Simulation summary

Crystal & Case & Theory & Remark & Result \\
\hline
substitutional Sc on the W site at the WSi$_2$(110)/Si(001) interface & 2D concentration of 1.12×10¹⁴ atoms per cm² & HSE & another sort of site lies lower; a lone dopant may differ; an idealized interface; the same calculation in r2SCAN failed its lab check & ΔE (main interface site → interfacial interstitial site) -1.36 eV; E(W site, 2nd WSi$_2$ atomic layer) − E(main interface site) 0.00 eV; E$_{rel}$ (W site, WSi$_2$ interior, main interface site = 0) 0.89 eV \\
zinc-blende aluminum antimonide (110) on a tetragonal Cu$_2$HgGeS$_4$(110) substrate & - & r2SCAN+rVV10 & - & work of separation 1.12 J/m²; shortest interatomic distance across the interface 2.26 Å; interfacial dipole shift -0.94 eV \\
ZrNi–Ga$_2$AsP(001) interface & - & r2SCAN with HSE06 band edges & this method failed its lab check & n-type Schottky barrier 0.87 eV; p-type Schottky barrier 0.94 eV \\
Pnma TiSi(110) on Im-3 CoSb3(110) & - & r2SCAN+rVV10 & - & shortest interatomic distance across the interface 2.21 Å \\
cubic scandium arsenide (100) on top of half-Heusler TmNiSb(100) & - & r2SCAN+rVV10 with HSE06 band edges & this method failed a lab check: a barrier's change between two metals on one substrate; 4f levels left out & n-type Schottky barrier 0.31 eV; p-type Schottky barrier 0.08 eV \\
tetragonal zinc tin arsenide (100)/tetragonal InGaAs$_2$(001) [zincblende (100)] heterojunction, lattice match 3 & - & r2SCAN+rVV10 & not checked against measurements & valence-band offset (ZnSnAs$_2$ minus InGaAs$_2$) 0.06 eV; conduction-band offset (ZnSnAs$_2$ minus InGaAs$_2$) 0.10 eV \\
NiTa/a-Al$_2$O$_3$ stack & - & r²SCAN & a learned potential made the glass; this method failed a lab check: effective work function on HfO₂ & effective work function (EWF) 3.975 eV \\
Zn0.5625Mg0.4375Se0.0625Te0.9375/Mg0.6875Zn0.3125Te heterojunction, (110) orientation, at the in-plane lattice constant of Mg0.6875Zn0.3125Te & - & HSE06 with spin–orbit coupling & - & conduction-band offset (Mg0.6875Zn0.3125Te minus Zn0.5625Mg0.4375Se0.0625Te0.9375) 0.222 eV; valence-band offset (Zn0.5625Mg0.4375Se0.0625Te0.9375 minus Mg0.6875Zn0.3125Te) 0.227 eV; calculated energy gap of Zn$_{0.5625}$Mg$_{0.4375}$Se$_{0.0625}$Te$_{0.9375}$ 2.098 eV; calculated energy gap of Mg0.6875Zn0.3125Te 2.547 eV \\